Calculated properties

- beta-silicon nitride, silver interstitial: HSE06 (remark: a lower state may be missing; a further charge may be stable; this method missed its lab check) most positive stable charge state 1 e, lowest stable charge state -3 e
- the reaction CCHCHCHCHO* + O* → CCHCHCHCO* + OH* on Rh(211): r2SCAN+rVV10//rev-vdW-DF2 (remark: not checked against measurements; the slab's lower magnetic state isn't used) reaction energy at infinite separation of the adsorbed species -0.44 eV
- glassy InGaZnO4, O atom (bonded to 2 In and 2 Ga at 1.86 to 2.34 Å), defect-free, melt-quenched sample 5: r2SCAN with semicore states (remark: such values missed their lab check; a learned potential made the glass) oxygen-17 quadrupolar coupling C_Q 3.21 MHz
- amorphous Al2O3 with 7.2 OH per nm², reaction [C4H4N]* + MoCl5 → Cl* + [C4H4N]MoCl4 at a full inhibitor layer of pyrrole (bound by pyrrole + OH* → C4H4N* + H2O; 2.7 per nm²), less one molecule per cell,, 1.11 nm² cell, gas at 10 Pa: transition-state theory on HSE06-D3(BJ)//r2SCAN+rVV10 (remark: not checked against measurements; from a constrained structure, not a true saddle; its electronic state is in doubt; one patch of a glass that a learned potential made; the slab has a lower form; with estimated vibrations) activation energy for reaction out of the adsorbed state from the Arrhenius equation at 400 °C 0.77 eV, log10 of the first-order rate constant for reaction of the adsorbed species, in s⁻¹, at 400 °C 7.4
- amorphous multicomponent oxide with In, Ga and Zn cations in a mole ratio of 3:1:1, In atom (with a share of the trapped electrons; neighbours O at 2.06, 2.07, 2.18 and 2.18 Å; nearest metal In at 2.72 Å; 2.48 Å from the defect) at interstitial H (charge -1; as a hydroxyl; nearest metals Ga at 2.3 Å, In at 2.5 Å, In at 2.5 Å, In at 2.8 Å and Ga at 2.9 Å): r²SCAN (remark: such values missed their lab check, which had only other elements; a learned potential made the glass; it may ionize in a larger cell; metals trap two of the electrons, and in HSE06 such forms are almost never as stable as charge +1; includes a lasting rearrangement of the glass) ¹¹⁵In NMR quadrupolar coupling parameter C_Q -201 MHz, quadrupole asymmetry parameter η 0.81
- gas-phase ion-pair formation e⁻ + HfH(NMe2) → Hf(NMe2)⁺ + H⁻ + e⁻: CCSD(T)//ωB97X-D3(BJ) (remark: not checked against measurements; the spin-orbit correction may lower a closed shell slightly too much; spin-contaminated) Eth (thermochemical, 0 K) 8.16 eV
- YRu3B2 in P6/mmm, No. 191, r2SCAN-optimized geometry: r²SCAN average carrier speed at the Fermi level 4.59 ×10⁵ m/s
- cassiterite (tin dioxide), tin vacancy defect, charge -1, spin 1/2, about C1 symmetry, nucleus: Sn with 6 O at 2.01 to 2.39 Å, 2.39 Å from the atom with the most spin: HSE06 (remark: the state is in doubt) N↑ − N↓ in the atom's Voronoi cell -0.002 electrons, site-projected net spin of s character (PAW sphere) -0.002 electrons, local p-channel spin population (PAW-sphere projection) -0.002 electrons, atomic d spin population ρd (PAW sphere) 0.002 electrons, f-projected spin magnetization within the atom's PAW sphere 0.001 electrons
- YPdSi in Pmmn, No. 59, r2SCAN cell and atomic positions, with b > c > a: r2SCAN + Boltzmann transport with a constant mean free path (remark: this method missed its lab check; so anisotropic that a polycrystal's value can lie far from the mean) 1/(e·abs(mean RH)) at 295 K 1.54 ×10²² cm⁻³, ratio of Hall mobility to mean free path (in nm) at 295 K 1.58 cm²/Vs
- tantalum trialuminide in I4/mmm, No. 139, cleavage along the (001) plane, D022 structure, cut between atomic planes 2.12 Å apart, with Al outermost on one side and Ta and Al on the other: RPBE on rescaled r2SCAN geometries (remark: not checked against measurements) relaxed cleavage energy (sum over both faces, 1×1 cell) 3.74 J/m², unrelaxed cleavage energy (total for both faces) 3.95 J/m², ideal cleavage strength (rigid separation, estimated at the opening where the r2SCAN stress peaks) 26.8 GPa
- bare TiN(100), bis(cyclopentadienyl)dihydridomolybdenum adsorbed on a full inhibitor layer of acetylacetone (enol) (bound by Hacac → C5H7O2* + ½ H2; 3.4 per nm²), 1.78 nm² cell, gas at 10 Pa: transition-state theory on rev-vdW-DF2//r2SCAN+rVV10 (remark: not checked against measurements; with estimated vibrations) log10(equilibrium coverage) of the molecularly adsorbed species at 250 °C, as a fraction of sites and with reactions neglected -9.2
- Bi impurity at the Σ9 (221)[1-10] symmetric tilt grain boundary in face-centered cubic Au, solute concentration at the boundary of 1 atom/0.77 nm²: r²SCAN (remark: not checked against measurements) free surface segregation energy E_seg (bulk Au substitutional reference, as-cleaved solute site, exothermic negative) -1.14 eV
- the aqueous conversion of [Zn(C2H3O2)(OH)(H2O)3] (trigonal bipyramidal, singlet, ligand bound by 1 carboxyl O) to [Zn(C2H3O2)(OH)(H2O)2] (tetrahedral, singlet, ligand bound by 1 carboxyl O), balanced by liquid water; ligand, in any protonation state: acetate: r2SCAN-D4/SMD//B3LYP-D4 with no outer waters (remark: not checked against measurements) ΔG° at 25 °C -4.5 kJ mol⁻¹
- amorphous In-Zn mixed oxide with a molar In-to-Zn ratio of 1:2, Zn atom (neighbours O at 1.86 and 1.89 Å; nearest metal Zn at 2.65 Å; 2.22 Å from the defect) with the most spin in its sphere at an O vacancy holding one H (charge 0; as H on metal; the missing O was bonded to 1 In and 3 Zn; nearest metals Zn at 2.0 Å, Zn at 2.2 Å, Zn at 2.3 Å, In at 2.4 Å and Zn at 2.7 Å): LAK on r2SCAN geometries (remark: a learned potential made the glass; it may ionize in a larger cell; this form is never the stable one in HSE06) spin-up minus spin-down s-electron count in the atomic PAW sphere 0.066 electrons, l = 1 projected spin population in the atom's PAW augmentation sphere 0.064 electrons, spin-up minus spin-down d occupation in the atom's PAW sphere 0.016 electrons
- W guest atoms at the symmetric (10-11)[1-210] tilt boundary of hcp Ru, replacing Ru, 1.52 solute atoms per nm²: PBEsol + Landauer transport (remark: the same calculation in r2SCAN missed its lab check on pure metals' clean boundaries; may not be converged) RA_doped − RA_clean 0.040 fΩ m², resistance–area product (RA) 0.324 fΩ m², R̄ 34.4 %, specific Landauer conductance (per unit area) 1.061 ×10¹⁵ S/m²
- one P-for-Sc substitution 4.8 Å deep in ScSi(010) with Sc termination, axes c < a < b, P relaxes off the site: rev-vdW-DF2 z(P) − z(top atoms of clean surface) -3.82 angstrom, shift of P from its lattice site 1.00 angstrom, P–Si NN distance 2.19 angstrom, Bader net atomic charge Q(P) -1.25 e, maximum relaxation distance of any host atom 0.45 angstrom